Computed values

When tungsten substituting for gallium in InGaZnO4 (space group P2/m) (Ga and Zn ordered in rows, charge +1, spin 1, about Cs symmetry, nucleus: Zn with 4 O at 1.95 to 2.03 Å, 3.24 Å from the atom with the most spin, mean of 2 alike) is calculated with r2SCAN on HSE06 geometries (remark: the isotropic part lacks core polarization), the isotropic hyperfine coupling constant of ⁶⁷Zn is 8.63 MHz and the ⁶⁷Zn anisotropic hyperfine constant b (A∥ = a + 2b) is 0.16 MHz.
When the oxygen–titanium complex (O_C–Ti_Si) in 4H-SiC (space group P63mc) (4H polytype, charge -1, spin 1/2, on the hexagonal site of C and the quasi-cubic site of Si, about Cs symmetry, nucleus: Ti with 1 O at 2.04 Å, 3 C at 2.07 to 2.30 Å and 1 Si at 2.61 Å, part of the defect and with the most spin) is calculated with PBEsol on HSE06 geometries (remark: not checked against measurements), the C_Q(⁴⁷Ti) is -21.5 MHz.